r²SCAN gives a (10$\bar{1}$2) slab of V$_2$Hf (P6$_3$/mmc) a γ$_{surf}$ of 2.1 J/m2.